Crystal	Symmetry	Case	Functional	Remark	Result	experimental value
monoclinic RbTlCuAuI$_4$	C2	-1% uniaxial strain along [100]	r²SCAN	without LO-TO splitting	highest Γ-point phonon frequency 240 1/cm	-
TaWS2Te2	P3m1	-	BEEF-vdW	-	formation energy -0.5 eV atom⁻¹	-
orthorhombic Ga$_5$P$_3$As$_2$	Imm2	-	WC	-	directional harmonic mean hole mass ⟨1/m$_h$*⟩⁻¹ 0.182 m₀	-
hexagonal Ca-Y-Pd-Zn compound CaYPd$_4$Zn$_2$	P$\bar{6}$m2	-	LDA	doubtful: it includes the strain energy of another functional's geometry	formation energy -0.7 eV atom⁻¹	-
orthorhombic Rb$_3$K$_3$OSe$_2$	Fmm2	-	GGA-PBEsol	-	average electron effective mass 0.27 m₀	-
cubic Rh-Co compound Rh$_7$Co	Fm$\bar{3}$m	-	HISS	not the ground state	computed E$_{gap}$ 0.0 eV	-
NaTlTeSe4	Cm	-	r²SCAN	-	computed E$_{gap}$ 0.7 eV	-
monoclinic CaFeOTe	P2$_1$/m	-	HSE06	-	maximum phonon frequency at Γ (simulation cell) 527.5 1/cm	-
K3Cu2AgC6	C2/m	-	GGA-PBEsol	doubtful: it relaxed to a cell whose proportions differ from the given one's by over 8%	average electron effective mass 0.53 m₀	-
tetragonal magnesium cobalt nickel carbide (MgCoNi$_2$C)	P4/mmm	-	GGA-PBEsol	-	electrical resistivity at 300 K 70 μΩ cm	-
Ti2Pt	I4/mmm	-	HSE06	-	mean density of states in a window of roughly ±0.2 eV centred on E$_F$ 0.421 states/eV per atom; ⟨v$_F$⟩ 6.600 10⁵ m/s	-
orthorhombic tantalum oxide (Ta$_2$O$_5$)	Pmmn	-2% uniaxial strain along [001]	HSE06	-	computed E$_{gap}$ 3.7 eV	unstrained Ta2O5 (phase not stated): band gap = 3.85 eV (crystalline)
rhombohedral barium strontium zinc germanide (BaSrZnGe)	R3m	-	PET-OMat-S (machine-learned potential)	without LO-TO splitting	highest Γ-point phonon frequency 196 1/cm	-
monoclinic Li$_2$Ga$_2$STe$_3$	C2	-	HSE06	-	computed E$_{gap}$ 2.7 eV	-
Sc4ZrN4	I4/m	-	LAK	doubtful: it includes the strain energy of another functional's geometry	formation energy -1.8 eV atom⁻¹	-
rhombohedral CdYAsSe	R3m	-	HISS+SOC	-	computed direct gap E$_g$,dir 2.551 eV; directional harmonic mean hole mass ⟨1/m$_h$*⟩⁻¹ 1.407 m₀	-
tetragonal Pt-Au compound Pt$_5$Au	P4/mmm	-	HSE12	-	lowest zone-centre optic mode frequency (negative when imaginary) 52.26 1/cm	-
orthorhombic Ga$_2$Al$_2$N$_3$P	Cmm2	-	PET-OMAD-S (machine-learned potential)	-	lowest zone-centre optic mode frequency (negative when imaginary) 142.8 1/cm	-
Mg6S2Te3Se	Cm	-	GGA-PBEsol	-	total (electronic + ionic) dielectric constant 8	-
monoclinic Ba$_4$Hg$_2$BiAsSb$_2$	Pm	-	GGA-PBEsol	-	Hill shear modulus 12.59 GPa; aggregate Young's modulus Y (VRH) 33.47 GPa; maximum phonon frequency at Γ (simulation cell) 155.9 1/cm; Poisson's ratio (Voigt–Reuss–Hill average) 0.329; longitudinal sound velocity v$_l$ (polycrystalline) 2.659 km s⁻¹; v$_t$ (polycrystal) 1.343 km s⁻¹	-
orthorhombic InGa$_3$PSb$_3$	Pmm2	-	r²SCAN	without LO-TO splitting	highest Γ-point phonon frequency 310 1/cm	-
tetragonal lanthanum rhodium germanide (LaRhGe)	P4/nmm	-	PET-OMat-S (machine-learned potential)	-	elastic stiffness constant C$_{44}$ 23.22 GPa; Poisson's ratio (Voigt–Reuss–Hill average) 0.276; longitudinal sound velocity v$_l$ (polycrystalline) 3.812 km s⁻¹; v$_t$ (polycrystal) 2.121 km s⁻¹; elastic Debye temperature θ$_D$ 250.7 K	-
tetragonal Ru-Pt compound RuPt	P4/mmm	+4.5% shear strain between [100] and [001]	GGA-PBEsol	without LO-TO splitting	highest Γ-point phonon frequency 225 1/cm	-
tetragonal Mg-V-Rh compound MgV$_2$Rh$_3$	P4/mmm	-	r2SCAN+rVV10	-	volume 14 Å3/atom	-
orthorhombic Ti-Al compound TiAl	Pmma	-	r²SCAN	without LO-TO splitting	highest Γ-point phonon frequency 332 1/cm	-
rhombohedral titanium chloride (TiCl$_2$)	R3m	-	rVV10	-	lowest zone-centre optic mode frequency (negative when imaginary) 187.7 1/cm	-
monoclinic cesium thallium indium bromide (CsTl$_2$InBr$_4$)	P2/m	on the lattice of RbTl2InBr4	r²SCAN	-	lowest zone-centre optic mode frequency (negative when imaginary) -36.00 1/cm; mean electronic dielectric constant ε$_∞$ 4.202; n$_∞$ (orientational average) 2.050	-
Lu2O2Te	P-3m1	-	PET-OMat-S (machine-learned potential)	-	volume 18 Å3/atom	-
CuAl4Si	R-3m	-	LDA	doubtful: it includes the strain energy of another functional's geometry	formation energy -0.1 eV atom⁻¹	-
hexagonal Hf-Zr compound HfZr$_2$	P6/mmm	-	LDA	-	mean density of states in a window of roughly ±0.2 eV centred on E$_F$ 0.787 states/eV per atom; ⟨v$_F$⟩ 3.825 10⁵ m/s; unscreened plasma energy averaged over polarisation directions 4.274 eV; Drude plasma frequency for light polarized in the basal plane 4.164 eV; intraband plasma frequency ω$_p$ (E ∥ c) 4.488 eV; ρ × λ (directional average) 13.21 10⁻¹⁶ Ω m²	-
tetragonal mercury zinc sulfide (HgZn$_4$S$_5$)	I$\bar{4}$	+0.8% biaxial strain in the (001) plane	r²SCAN	-	computed E$_{gap}$ 1.8 eV	-
monoclinic CaPbCdO$_2$ICl	Cm	-	r2SCAN+rVV10	-	volume 23 Å3/atom	-